Zn2Ge3O8 in P4332 by the study of doping limits (r²SCAN, against HSE06's band edges) -> p-type doping limit relative to the valence band maximum 2.30 eV